Simulation summary

When the (001) surface of barium copper oxide (Ba₂CuO₃) [Immm, no. 71] (19.5-Å-thick slab) is calculated with LDA+U, the work function φ is 2.2 eV.